DFT results

wurtzite AlN (space group P63mc), interstitial Mg, neutral by PBEsol => d_NN(Mg–N) 1.99 Å, Mg–N stretching force constant for the nearest N atom 7.2 eV/Å², Mg–N distance (2nd to 3rd nearest N atoms) 2.20 Å, bond-stretching force constant between magnesium and each of its 2nd to 3rd closest nitrogen atoms 0.7 eV/Å², magnesium–nitrogen separation for the 4th to 5th closest neighbouring nitrogen atoms 2.26 Å, Mg–N stretching force constant for the 4th to 5th nearest N atoms 0.4 eV/Å²